First-principles data

strontium tin oxide SrSnO₃ (P2₁/m), H-for-O substitution (H_O) (site 2 of 3), 1 of 18 replaced by DFT (PBEsol) => net spin moment of the cell 1 μB, largest spin moment on one atom 0.190 μB
RuCoNi (C2/m), (100) surface, 10.5 Å film by DFT (r2SCAN) => work function 4.5 eV
magnesium titanium oxide MgTiO₃ (P-1), (100) face, slab thickness = 20.1 Å by hybrid DFT (HSE06) => surface energy 0.8 J/m2
NbMoSn4 (I4/mcm), Bi substituting for Sn, 1 in 16 by optB88-vdW => density of states within about 0.4 eV of the Fermi level 0.603 states/eV per atom
cadmium mercury selenide Cd₂HgSe₃ (R3), neutral Cd vacancy (V_Cd) (site 2 of 2), 24-atom supercell by AM05 (remark: doubtful: the moment doesn't fit the electron count, so bands are partly filled on this k-mesh) => net spin moment of the cell 0.919 μB, largest spin moment on one atom 0.103 μB
Sc-Co-Rh-Sn compound Sc₄CoRh₅Sn₄ (Pm) by DFT (r2SCAN) => volume 18 Å³/atom
α′-Ag3In (Pm-3m), Hg substituting for In, 1 in 8 by DFT (PBEsol) => substitution energy 0.1 eV
Ti-Sn compound Ti₅Sn₃ (P6₃/mcm), Rh-for-Ti substitution (Rh_Ti) (8-fold site), 1 of 20 replaced by DFT (r2SCAN) => lattice constant a 8.026 Å, lattice constant c 5.399 Å, mean distance from the doped site to its 8 nearest neighbours 2.757 Å, change in volume per atom -0.851 %
Ga₃Al₅As₇Sb (Cm), neutral Al antisite on the As site (Al_As) (site 6 of 7), 32-atom cell, chemical potentials of the pure elements by DFT (r2SCAN) => formation energy 3.9 eV
Zr2Cu2P3 (P-1), As substituting for P (next to 4 Cu and 3 Zr), 1 in 12 by DFT (PBEsol) => density of states within about 0.4 eV of the Fermi level 0.372 states/eV per atom
calcium zinc silicide Ca₂Zn₆Si₃ (P31m), neutral Si antisite on the Zn site (Si_Zn) (4-fold site), 33-atom supercell by DFT (PBEsol) => density of states within about 0.4 eV of the Fermi level 0.199 states/eV per atom
Ta-W-Co compound TaWCo₄ (P6₃mc) by PET-OMat-S (machine-learned potential) (remark: without LO-TO splitting) => highest zone-center phonon 378 cm-1
indium gallium aluminum antimonide In₂Ga₃Al₂Sb₇ (Imm2), neutral Al antisite on the Sb site (Al_Sb) (site 5 of 7), 28-atom cell, chemical potentials of the pure elements by MACE-MPA-0+D3(BJ) (machine-learned potential) => formation energy 1.2 eV
Sc6SeS5 (C2/m), (010) surface, 5.5 Å film by DFT (r2SCAN) => work function 2.8 eV
Mn-Fe-Ni compound Mn₅Fe₂Ni₃ (P4/mmm) by hybrid DFT (HSE06) (remark: doubtful: the cells may be in different spin or electronic states, so their differences needn't come from the stated change) => density of states within about 0.2 eV of the Fermi level 0.199 states/eV per atom, spin polarisation near the Fermi level 99.98 %
BaZrWN4 (P21/m), (110) surface, 8.0 Å film by hybrid DFT (HSE06) (remark: doubtful: the cells may differ in a second way, such as a distortion that only some of them made, so their differences needn't come from the stated change) => surface energy 0.8 J/m2
W2SeTe3, sheet by N12 (remark: doubtful) => work function 4.0 eV
CrGaB₂O₆ (R-3) by DFT (r2SCAN) => largest spin moment on one atom 2.881 μB
K₂P₂O₅F₂ (C2/c), Si-for-P substitution (Si_P), 1 of 8 replaced by DFT (PBEsol) => net spin moment of the cell 1 μB, largest spin moment on one atom 0.388 μB
strontium lutetium niobium oxide Sr₂LuNbO₆ (P2₁/c), (010) face, slab thickness = 8.7 Å by hybrid DFT (HSE06) => calculated smallest direct gap 4.470 eV
ordered Sn₀.₃₇₅Ge₀.₆₂₅Te (Cm) by r²SCAN+rVV10 (remark: doubtful: it includes the strain energy of another functional's geometry) => formation energy -0.1 eV/atom
hafnium titanium vanadium oxide HfTiV₂O₈ (Pm) by DFT (PBEsol) => density of states within about 0.4 eV of the Fermi level 0.220 states/eV per atom, spin polarisation near the Fermi level 79.89 %, largest spin moment on one atom 0.996 μB, energy of mixing from TiVO4 and HfVO4 in the Pmc21 structure -0.757 meV/atom
Pt-Ni compound Pt₅Ni (Cmmm), (010) face, slab thickness = 11.6 Å by hybrid DFT (HSE06) => density of states within about 0.2 eV of the Fermi level 0.631 states/eV per atom, spin polarisation near the Fermi level -1.38 %, largest spin moment on one atom 1.521 μB
lanthanum nickel arsenide LaNiAs₂ (P4/nmm), (100) face, slab thickness = 5.9 Å by hybrid DFT (HSE06) => density of states within about 0.2 eV of the Fermi level 0.563 states/eV per atom